DFT results

LDA+SOC run on Ga2TeS (R3m), 2D sheet, 1 layer finished: calculated E_gap = 0.54 eV